DFT results

rhombohedral Sn<sub>4</sub>As<sub>7</sub>N (space group R3, No. 146) by DFT (r2SCAN) -> volume 22.6 Å³/atom
Cd₄SbAsCl₂ (space group I4̄) by DFT (r2SCAN) (remark: doubtful) -> hole mass (harmonic mean over directions) 1.413 m_e
monoclinic RbNa<sub>2</sub>Sc<sub>3</sub>Te<sub>6</sub> (space group Cm, No. 8) by DFT-PBEsol (remark: doubtful) -> static dielectric constant 19.6
orthorhombic TiNbB<sub>4</sub> (space group Pmmm, No. 47), superlattice period 1 + 1 by optPBE-vdW -> density of states within about 0.4 eV of the Fermi level 0.268 states/eV per atom, Drude plasma energy (mean over directions) 6.431 eV, resistivity times mean free path, ρλ (mean over directions) 8.896 10⁻¹⁶ Ω m²